Simulation summary

Q: What does PBEsol give for neutral Au on the Ru site (Au_Ru) in RuAuZn₂ [P4/mmm] (32-atom supercell, referenced to the pure elements)?
A: The E_form is -0.25 eV.

Task: estimate the PBEsol result for a (100)-oriented film of Rh₄NiZn (film thickness ~13 Å, plane indexed on the ordered lattice).
Answer: DOS within ~0.2 eV of EF 1.582 states/eV per atom

Q: What does MS2 give for a free-standing 2D crystal of hafnium ditelluride [R-3m] (thickness of 2 layers)?
A: The calculated electronic band gap is 0.00 eV.

Q: What does HSE06 give for an InSeO₃F(100) slab [P2₁/m] (film thickness 8.4 Å)?
A: The ionization energy is 8.58 eV.